Q: What does r²SCAN give for AlSb(BO3)2 (R-3)?
A: The density is 4.46 g/cm3, the formation energy with respect to competing phases is 82 meV per atom and the cohesion energy is 5.95 eV atom⁻¹.

Q: What does r²SCAN give for Mn17Fe12 intermetallic (I-43m, #217)?
A: The density is 6.99 g/cm3, the formation energy with respect to competing phases is 112 meV per atom, the cohesion energy is 3.71 eV atom⁻¹ and the density of states at the Fermi level is 0.57 per eV per atom.

Q: What does r²SCAN give for the scandium vanadium oxide ScVO3 (Pnma, #62)?
A: The density is 4.66 g/cm3, the formation energy with respect to competing phases is 40 meV per atom and the cohesion energy is 6.66 eV atom⁻¹.

Q: What does r²SCAN give for Y2RhSi2 (C2/m)?
A: The density is 5.70 g/cm3, the formation energy with respect to competing phases is -4 meV per atom, the cohesion energy is 5.64 eV atom⁻¹ and the density of states at the Fermi level is 0.40 per eV per atom.